Computed values

Cd (Fm-3m), (001) surface, 6.8 Å film
functional: SevenNet-0 (machine-learned potential)
γ_surf: 0.37 J/m^2
experimental value: Cd (phase not stated): mean surface energy 0.67 J/m² (573 K)

WMo3S6Se2 (P3m1), neutral S vacancy (site 3 of 6), 36-atom cell, from the pure elements
functional: PBE+D3(BJ)
E_f: 3.56 eV

WCu (Cmme), (010)-oriented surface, 8.2 Å film
functional: PBEsol
remark: doubtful: it includes the strain energy of another functional's geometry
γ_surf: 2.47 J/m^2

FeB-type TiSi (Pnma), (010) surface, 7.3 Å film
functional: r2SCAN
γ_surf: 2.01 J/m^2